First-principles data

Within optB86b-vdW, an antiparallel bilayer of WGe2N4 in AbBcBbA BaAcAaB stacking (sites lettered from the bottom, anions in capitals) (remark: not checked against measurements) is found to have an interlayer distance between facing atomic planes of 2.781 angstrom, an interlayer shear frequency ω_S in the rigid-layer model of 18.9 cm⁻¹ and a rigid-layer compressional mode frequency of 26.3 cm⁻¹. Within r²SCAN+rVV10, bilayer MoSSe with the Se–Se interface (S–Mo–Se/Se–Mo–S) and AbA BcB stacking (at +4% biaxial strain, sites lettered from the bottom, anions in capitals) (remark: not checked against measurements) is found to have an interlayer distance between facing atomic planes of 3.235 angstrom, a dipole potential step (upper vacuum relative to lower vacuum) of -49.8 mV, an interlayer shear frequency ω_S in the rigid-layer model of 18.5 cm⁻¹, a rigid-layer compressional mode frequency of 31.5 cm⁻¹, an energy difference between the two topmost valence bands at K of 55 meV and a mean on-site electrostatic potential of the top layer with respect to that of the bottom layer of -48.1 mV. a bilayer of GaSe-type Ga2SeTe (Se-Ga-Ga-Te from the bottom) on ZrSe2 in AbC AbbA stacking (sites lettered from the bottom, anions in capitals, strained to a common lattice) was studied in r²SCAN+rVV10 (remark: not checked against measurements), where its interlayer distance between facing atomic planes equals 3.129 angstrom, its dipole potential step (upper vacuum relative to lower vacuum) equals 375.8 mV, its interlayer shear frequency ω_S in the rigid-layer model equals 15.5 cm⁻¹, its rigid-layer compressional mode frequency equals 27.1 cm⁻¹ and its transferred electron density Δn (bottom layer → top layer) equals -0.82 ×10¹² cm⁻². Within optB86b-vdW, a parallel bilayer of GaSe-type AlS in AbbA BccB stacking (sites lettered from the bottom, anions in capitals) (remark: not checked against measurements) is found to have an interlayer distance between facing atomic planes of 3.181 angstrom, a dipole potential step (upper vacuum relative to lower vacuum) of 9.7 mV, an interlayer shear frequency ω_S in the rigid-layer model of 20.1 cm⁻¹, a rigid-layer compressional mode frequency of 40.5 cm⁻¹ and a mean on-site electrostatic potential of the top layer with respect to that of the bottom layer of 8.7 mV.